Calculated properties

Task: estimate the PBE result for a sheet of Mg2SnSe6Te.
Answer: energy of formation -0.47 eV/atom

Q: What does r2SCAN give for Al2AsGaInSb3 in Pm, no. 6 (uniaxially strained by -1% along [010])?
A: The longest distance from As to its first shell of neighbours is 2.554 Å and the mean transverse strain is 0.228 %.

Task: estimate the PBEsol result for Mo3W in P2/m, no. 10 ((001) biaxial strain, ε = +3%).
Answer: volume 16.0 Å³/atom

Task: estimate the vdW-DF-C09 result for AlCu2O4Sc in P2/m, no. 10.
Answer: computed band gap 2.06 eV

Q: What does LDA give for Ge3O8Sn in C2/m, no. 12?
A: The mean distance from the Ge site to its 6 nearest neighbours is 1.895 Å.

Task: estimate the GFN1-xTB (tight binding) result for SiSn in R3m, no. 160 ((0001) plane strained biaxially by -1.5%, remaining dimensions unchanged).
Answer: energy relative to the unstrained cell 4.848 meV/atom and mean in-plane stress, positive in tension -1.956 GPa

Task: estimate the PBEsol result for Al2C2HfTa3 in P3m1, no. 156.
Answer: density of states within about 0.2 eV of the Fermi level 0.326 states/eV per atom

Q: What does PET-OMAD-S (machine-learned potential) give for AgRe2 in Fmmm, no. 69?
A: The energy of formation is 0.42 eV/atom.

Q: What does PBE give for YHF in F-43m (at 12 GPa)?
A: The volume is 12.0 Å³/atom.

Q: What does r2SCAN give for PtS2Se2W in C2/m, no. 12?
A: The density of states within about 0.2 eV of the Fermi level is 0.451 states/eV per atom.

Q: What does PBE+D3(BJ) give for CsCl-type AuLi in Pm-3m, no. 221?
A: The elastic constant C44 is 47.85 GPa and the Poisson's ratio (Hill average) is 0.401.

Q: What does PBE give for PdPtRu2Si4 in Pm, no. 6?
A: The density is 8.963 g/cm³, the mean distance to the nearest neighbour is 2.427 Å, the lattice constant a is 5.612 Å, the lattice constant b is 3.159 Å, the lattice constant c is 6.437 Å and the β of the conventional cell is 90.10 °.

Task: estimate the PBE0 result for Al3N4Sc in P3m1, no. 156.
Answer: computed band gap 5.09 eV

Q: What does PBE0@PBE give for a two-dimensional structure of CdCl2?
A: The electron affinity is 3.13 eV.

Q: What does PBE give for C2Fe4In3 in P4/mmm, no. 123?
A: The energy of formation is 0.54 eV/atom.

Task: estimate the PBEsol result for CdAlInTe4 in I-4.
Answer: hole mass (harmonic mean over directions) 0.225 m_e

Task: estimate the PBE result for PdPt2Te3 in Cmc2_1, no. 36 ((001) biaxial strain, ε = -1%).
Answer: volume 22.2 Å³/atom

Task: estimate the LDA result for AlB3N2P2 in P3m1, no. 156.
Answer: density of states within about 0.2 eV of the Fermi level 0.158 states/eV per atom

Task: estimate the HSE06 result for a sheet of SnSSe (remark: doubtful).
Answer: electron affinity 4.81 eV

Q: What does PET-OMat-S (machine-learned potential) give for HgSeTeZn in P3m1, no. 156?
A: The energy of formation is -0.32 eV/atom.

Q: What does r2SCAN+SOC give for a two-dimensional structure of BiSbSe3 (remark: doubtful)?
A: The electron affinity is 5.10 eV.

Task: estimate the PBE+D3(BJ) result for Hf3Se2Te4 in P3m1, no. 156.
Answer: density of states within about 0.2 eV of the Fermi level 0.245 states/eV per atom

Task: estimate the PBEsol result for CoOs in Pm-3m, no. 221.
Answer: volume 12.2 Å³/atom

Q: What does r2SCAN give for CdMg3Se2Te2 in Pmmm, no. 47?
A: The density is 5.162 g/cm³, the mean distance to the nearest neighbour is 2.862 Å, the lattice constant a is 4.090 Å, the lattice constant b is 5.748 Å, the lattice constant c is 8.189 Å and the mean distance from the Cd site to its 6 nearest neighbours is 2.923 Å.